{"compound": "tetragonal Ge1 Se1 U1", "space_group": "I4/mmm", "method": "mBEEF", "net magnetic moment [μB per atom]": 0.71}
{"compound": "rhombohedral Cr1 Mo1 O3", "space_group": "R-3c", "method": "r²SCAN", "net magnetic moment [μB per atom]": 1.20}
{"compound": "trigonal Co2 Pt7", "space_group": "P-31m", "method": "SCAN+rVV10", "net magnetic moment [μB per atom]": 0.65}
{"compound": "rhombohedral Mn2 O6 Ti1 Zn1", "space_group": "R3", "method": "GGA-PBEsol", "net magnetic moment [μB per atom]": 0.20}